Computed values

compound; case; theory; remark; intrinsic-atomic-orbital (IAO) charge of Ge (ground state) [e]
SiO2/strained-Si0.5Ge0.5(001) (in-plane lattice constant of Si); "Ge atom (bonded to 1 H at 1.68 Å, 1 Si at 2.36 Å and 2 Ge at 2.38 to 2.41 Å; bonded to the added H; 7.5 Å into the Si0.5Ge0.5 from the interface) at interstitial H (charge +1; 8.3 Å into the Si0.5Ge0.5 from the interface) in a stack"; DFT-HSE06; "one small model of the interface; the alloy is an ordered stand-in"; 0.18